Simulation summary

Calculations on ordered ZnS0.6Se0.2Te0.2 (Imm2, orthorhombic) with DFT (PBEsol) yield a bulk modulus of 66 GPa. Calculations on Ti3CN2 (Immm, orthorhombic) with PET-OMAD-S (machine-learned potential) yield a bulk modulus of 274 GPa. Calculations on ordered W0.5Mo1.5PtAg (Pm, monoclinic) with SevenNet-0 (machine-learned potential) yield a bulk modulus of 188 GPa. Calculations on ordered KLi4Ta0.5Nb0.5O5 (P1, triclinic) with MACE-MPA-0 (machine-learned potential) yield a bulk modulus of 64 GPa. Calculations on ordered In0.5Ga0.5AlO3 (Cm, monoclinic) with SevenNet-l3i5 (machine-learned potential) yield a bulk modulus of 154 GPa. Calculations on LiCd intermetallic (P4/mmm, tetragonal) with rSCAN yield a bulk modulus of 34 GPa. With PET-MAD-S 1.6+D3(BJ) (machine-learned potential), we obtain for ordered AlAs0.25P0.75 (P-43m, cubic) a bulk modulus of 79 GPa. With SevenNet-0 (machine-learned potential), we obtain for Nb2Rh5Cu2Al5 intermetallic (P4mm, tetragonal) a bulk modulus of 170 GPa.